First-principles data

We ran HSE06 on an O vacancy plus F close to the interface between monoclinic-phase HfO2(001) and amorphous SiO2 (0.6 Å into the amorphous SiO2 from interface 1) (remark: one site in one model; includes a wider rearrangement of the stack; its depth differs with its charge; not checked against measurements) and found that its E_bind of F (isolated-atom reference, positive = stable against loss of the atom), same charge -1 with and without the atom is 5.61 eV and its binding energy (positive if bound) relative to a free F atom (Fermi level at the CBM of monoclinic HfO2) is 5.61 eV.